Calculated properties

| Formula | Case | Method | Remark | (0/-1) acceptor level below the conduction band [eV] | (+1/-1) transition level above the valence band [eV] | (0/-1) acceptor level above the valence band [eV] |
|---|---|---|---|---|---|---|
| N_O in a-InGaZnO₄ | at an O site originally bonded to In at 2.06 Å, Zn at 2.16 Å, In at 2.21 Å, In at 2.24 Å | HSE06 (relaxed in HSE06) | a learned potential made the glass; not checked against measurements, and a related check on crystals missed; one site in one model; includes a lasting rearrangement of the glass | 1.11 | 1.27 | 1.52 |